{"compound": "S substituting for Si at the Σ5 (310)[001] symmetric tilt grain boundary in fluorite CoSi₂", "system": "substituted for Si where the boundary is most open, one solute atom per 0.89 nm² of grain boundary", "method": "r²SCAN", "remark": "not checked against measurements", "energy of the segregated solute minus that of the solute on a substitutional site in bulk CoSi₂ [eV]": -1.34}
{"compound": "P substituting for Co at the coincidence interface of Si-terminated CoSi2(111) with Ta-terminated WC-type TaN(0001)", "system": "substitutional at the Co site under greatest compression, 0.86 nm² per solute, 7:12 supercell matching, rotation 10.9°, in-plane strain in TaN of -2.2% and -2.2%", "method": "r²SCAN", "remark": "not checked against measurements; an idealized interface, with no sites tried inside the TaN", "energy of the segregated solute minus that of the solute on a substitutional site in bulk CoSi₂ [eV]": 0.58}
{"compound": "Si-site W at the coincidence heterointerface of CoSi₂(111) (Si termination) with Si₃N₄(0001) (β phase)", "system": "one solute per 0.49 nm² of interface, lattice-matched at 4:1 surface cells with a 0° twist, mismatch strain of -1.2% and -1.2% taken up by Si₃N₄", "method": "RPBE", "remark": "not checked against measurements; an idealized interface, with no sites tried inside the Si3N4", "E_seg at the most stable segregation site, relative to a substitutional site in bulk CoSi₂ (negative if bound) [eV]": -0.08}